compound, symmetry, case, method, mass per unit volume [g/cc], atomization energy per atom [eV per atom]
Rb4TiSe4, "P-421c, #114", no spin, DFT (PBE), 3.36, 3.32